{"compound": "Hf₅N₂", "space_group": "C2/c, #15", "method": "r2SCAN meta-GGA", "adsorption energy of F by r2SCAN [eV]": -3.18}
{"compound": "Fe₃B₄", "space_group": "Immm, #71", "system": "(112) face", "method": "r2SCAN meta-GGA", "adsorption energy of F by r2SCAN [eV]": -0.968}
{"compound": "FeCo₆Al₅", "space_group": "Cmmm, #65", "system": "(010) face", "method": "r2SCAN meta-GGA", "adsorption energy of F by r2SCAN [eV]": -0.978}
{"compound": "Ca2Ni12P7", "space_group": "P-6", "system": "(10-10) surface", "method": "r2SCAN meta-GGA", "adsorption energy of F by r2SCAN [eV]": -2.203}
{"compound": "Fe₃Zn₄", "space_group": "P6₃/m, #176", "system": "(0001) face", "method": "r2SCAN meta-GGA", "adsorption energy of F by r2SCAN [eV]": -1.043}
{"compound": "B2 ScRu", "space_group": "Pm3̄m, #221", "system": "(110) face", "method": "r2SCAN meta-GGA", "adsorption energy of F by r2SCAN [eV]": -2.463}
{"compound": "Ni₂CrS₄", "space_group": "Imma, #74", "system": "(001) face", "method": "r2SCAN meta-GGA", "adsorption energy of F by r2SCAN [eV]": 0.404}
{"compound": "MoRh₂", "space_group": "Pnma, #62", "system": "(010) face", "method": "r2SCAN meta-GGA", "adsorption energy of F by r2SCAN [eV]": -1.26}
{"compound": "ZrTaCo₄", "space_group": "F4̄3m, #216", "system": "(111) face", "method": "r2SCAN meta-GGA", "adsorption energy of F by r2SCAN [eV]": -2.50}
{"compound": "HfZrSb", "space_group": "I4/mmm, #139", "system": "(001) face, slab: large", "method": "r2SCAN meta-GGA", "adsorption energy of F by r2SCAN [eV]": -2.107}
{"compound": "Zr₃Cd₄", "space_group": "I4/mmm, #139", "system": "(107) face, slab: large", "method": "r2SCAN meta-GGA", "adsorption energy of F by r2SCAN [eV]": -2.839}
{"compound": "L21 Co₂MnSn", "system": "(110) face", "method": "r2SCAN meta-GGA", "adsorption energy of F by r2SCAN [eV]": -1.013}
{"compound": "ZrAgZn", "space_group": "P6₃/mmc, #194", "method": "r2SCAN meta-GGA", "adsorption energy of F by r2SCAN [eV]": -2.145}
{"compound": "Ti₈ON", "space_group": "P4/mmm, #123", "system": "(001) face, slab: large", "method": "r2SCAN meta-GGA", "adsorption energy of F by r2SCAN [eV]": -2.698}
{"compound": "FeCo₄Ni₇", "space_group": "P1̄, #2", "system": "(001) face", "method": "r2SCAN meta-GGA", "adsorption energy of F by r2SCAN [eV]": -0.703}